ordered Mo₀.₇₅W₀.₂₅Si₂(010) (space group Immm), 11.8 Å thick film | PET-OMAD-S (machine-learned potential) | E_surf: 2.42 J m-2
rock-salt PbS | B3PW91 | calculated energy band gap: 1.43 eV [experimental value: band gap = 0.41 eV (direct)]
TaRuO₄ (space group Pmmm) | LAK (remark: doubtful: it includes the strain energy of another functional's geometry) | E_f: -2.25 eV per atom
ordered In₀.₅Ga₀.₅Se (space group P3̄m1), Ge(Ga) center, -1.2% (0001) epitaxial strain, dopant fraction 1/8 | PBE+D3(BJ) (remark: doubtful: the moment doesn't fit the electron count, so bands are partly filled on this k-mesh) | total spin moment m_s of the cell: 0.675 μB | maximum spin magnetic moment on a single atom: 0.096 μB
GeSi7 (space group Cmm2), (010) surface, 14.2 Å film, hydrogen-capped | LDA (remark: doubtful: it includes the strain energy of another functional's geometry) | E_surf with the bulk solid and H₂ molecules as reference states: 0.247 J m-2
V₂RuFe (space group P4/mmm) | SevenNet-l3i5 (machine-learned potential) | G_H: 52.56 GPa | isotropic Young's modulus in the Voigt–Reuss–Hill (VRH) scheme: 148.2 GPa | C11: 362.3 GPa | C12: 207.9 GPa | C13: 237.8 GPa | C33: 386.6 GPa
Hf₄WC₅ (space group R3̄m), Ta(Hf) center (site 1 of 2), site fraction 1/12 | SevenNet-0 (machine-learned potential) | substitution energy: 0.58 eV
Ga2Al3InP4As2 (space group Cm) | PBEsol | empirically estimated Vickers hardness: 6.396 GPa | polycrystalline longitudinal elastic wave velocity v_l: 5.897 km/s | transverse sound velocity v_t of the polycrystalline aggregate: 3.318 km/s | Debye temperature (elastic): 392.8 K
ordered InP₀.₅Sb₀.₅ (space group R3m) | PBE | V/N: 31.3 A^3/atom
Pt4Tl2Bi3I3 (space group Cm), sheet, 1 layer | HSE06 (remark: doubtful) | EA: 3.46 eV
ordered GeS₀.₅Te₀.₅(010) (space group Cm), 8.1 Å thick film | PBE | E_surf: 0.19 J m-2
ordered W₀.₅Mo₀.₅N (space group Imm2) | PBEsol | V/N: 10.0 A^3/atom
Al2SiO5 (space group Pnnm), Zn substituting for Al (6-fold site), 1 in 8 | r2SCAN | substitution energy: 6.26 eV
HfS₃ (space group P2₁/m), 2D sheet, layer number N = 1 | LDA | harmonic average of the effective mass of holes over crystal directions: 0.448 m0
Ni₂Cu(100) (space group I4/mmm), 4.9 Å thick film | PET-OMat-S (machine-learned potential) | E_surf: 2.21 J m-2
InScAl₂O₆ (space group R3) | SevenNet-l3i5 (machine-learned potential) | Debye temperature (elastic): 654.1 K
KNi₂Se₂ (space group I4/mmm) | MACE-MPA-0 (machine-learned potential) | E_f: -0.52 eV per atom
beta-Si3N4 (space group P63/m), (0001) surface, 7.3 Å film | PBE | ionization potential: 5.77 eV
BaCuP(112̄0) (space group P6₃/mmc), 6.1 Å thick film | LDA | EA: 3.05 eV
Zr₂CS MAX phase, neutral C(S) center, relative to the pure elements, supercell of 32 atoms | MACE-MPA-0 (machine-learned potential) | E_f: 3.40 eV
Ag₂InGaSe₄ (space group I4̄), neutral v(Se) center, relative to the pure elements, supercell of 32 atoms | PBEsol | E_f: 2.12 eV
Ga₂AlAs₃ (space group P4̄m2), neutral Alᵢ center, relative to the pure elements, supercell of 24 atoms | PET-OMat-S (machine-learned potential) | E_f: 2.60 eV
Nb₃CN₂ (space group P6̄m2), Mo(Nb) center (next to 3 C and 3 N), site fraction 1/12 | PBE (remark: doubtful: it includes the strain energy of another functional's geometry) | substitution energy: 0.45 eV
Sr₃As₄(010) (space group Fdd2), 8.9 Å thick film | HSE06@PBE | EA: 2.38 eV